DFT results

PBE gives a two-dimensional crystal of Sb<sub>2</sub>Se<sub>2</sub>Te (in-plane ε<sub>xx</sub> = ε<sub>yy</sub> = +1.5%) an energy difference ΔE with respect to the unstrained lattice of 2.999 meV/atom and a mean normal membrane stress (tension positive) of 1.200 N/m.
optB88-vdW predicts that RbLaF<sub>4</sub> [No. 166] (biaxial ε<sub>∥</sub> = -0.8%, (0001) plane) has an energy difference ΔE with respect to the unstrained lattice of 0.896 meV/atom and an average of the two in-plane principal stresses (tension taken as positive) of -0.921 GPa.
MACE-MPA-0 (machine-learned potential) predicts that lautite (CuAsS) [Pnma] (+0.75% biaxial strain in the (001) plane) has an energy difference ΔE with respect to the unstrained lattice of 0.421 meV/atom and an average of the two in-plane principal stresses (tension taken as positive) of 0.443 GPa.
LDA predicts that KLi<sub>2</sub>BN<sub>2</sub> [No. 139] (biaxial ε<sub>∥</sub> = +1.5%, (110) plane) has an energy difference ΔE with respect to the unstrained lattice of 2.184 meV/atom and an average of the two in-plane principal stresses (tension taken as positive) of 2.317 GPa.